With PBEsol, we obtain for Ba2CdBi2 [Cmc21] an arithmetic mean of the Voigt and Reuss shear moduli of 15.12 GPa, a Young's modulus (Voigt–Reuss–Hill average) of 38.66 GPa, a highest Γ-point phonon frequency of the simulation cell of 118.7 cm⁻¹, a polycrystalline Poisson's ratio ν (Hill average) of 0.278, a polycrystalline longitudinal sound velocity of 2.660 km s⁻¹ and a shear sound speed (polycrystalline) of 1.474 km s⁻¹.
Calculations on PbHg4Te5 [Imm2] with MACE-MPA-0 (machine-learned potential) (remark: without LO-TO splitting) yield a highest phonon wavenumber at q = 0 (without LO–TO splitting) of 122 cm⁻¹.
With AM05, we obtain for ZnMoN2 [P63/mmc] (+0.75% biaxial strain in the (10-10) plane) a calculated band-gap energy of 0.16 eV.
Calculations on NbAu5 [Cmmm] (-0.8% uniaxial strain along [001]) with r2SCAN yield a longest Au–X distance (X = first-shell neighbor) of 3.039 Å and a mean strain normal to the load axis of 0.362 %.
With r2SCAN+rVV10, we obtain for Mg2MnI6 [C2/m] (remark: doubtful) a CBM effective mass of 1.32 m0.
With PBEsol+D3(BJ), we obtain for AuAlS2 [R-3m, #166] (remark: doubtful: it includes the strain energy of another functional's geometry) an E_form of -0.79 eV atom⁻¹.
Experiment gives unstrained CdSnO3 (ilmenite, R-3) a band gap of 3.07 eV. With DD-r2SCANH, we obtain for ilmenite CdSnO3 [R-3] (+1.5% uniaxial strain along [11-20], other dimensions held) a calculated band-gap energy of 3.61 eV.
With r2SCAN, we obtain for TaNb2Au6 [R-3m, #166] (at 8 GPa) a lowest optical-branch frequency at the BZ center (negative for an imaginary mode) of 54.14 cm⁻¹.
With HSE06, we obtain for Ba2Te2SeS [P1] a cell volume per atom of 36.9 Å3/atom.
Calculations on In2Al2N3P [Cm] (+1.5% uniaxial strain along [001]) with r2SCAN yield a strain energy E_s of 1.771 meV/atom and a uniaxial stress σ (positive in tension) of 2.478 GPa.
Calculations on TiFe2Ga [Fm-3m] with PBEsol yield a magnetic moment of 0.22 μB per atom.
Calculations on CdSiF6 [R-3, #148] ((10-10)-plane biaxial strain: -2%) with SevenNet-0 (machine-learned potential) yield a lowest optical-branch frequency at the BZ center (negative for an imaginary mode) of 98.97 cm⁻¹.